CsBrF2 (Pnnm) (under biaxial strain of +0.5% in the (010) plane) was studied in r²SCAN, where its longest distance from F to its first shell of neighbours equals 1.973 Å and its strain normal to the (010) plane equals -0.422 %.